Simulation summary

Q: What does HSEsol give for TiNb5W2Co4 (I4/mmm)?
A: The calculated energy band gap is 0.0 eV.

Task: estimate the r2SCAN+rVV10 result for the (10-10) face of LaScNi₂Ga₂ (P-3m1) (7.4-Å-thick slab) (remark: doubtful: the cells may differ in a second way, such as a distortion that only some of them made, so their differences needn't come from the stated change).
Answer: surface energy 1.4 J/m²